Computed values

[HSEsol] rhombohedral perovskite potassium metaniobate: theoretical band gap E_g = 3.44 eV